DFT results

Calculations on Co at the Al position in Al1 Sb1 (charge state -1, 3 unpaired electrons) with DFT (r2SCAN) yield a nearest-neighbor Co–Sb distance (4 Sb atoms) of 2.59 Å and a Co–Sb bond-stretching force constant (4 nearest Sb neighbours) of 4.6 eV/Å².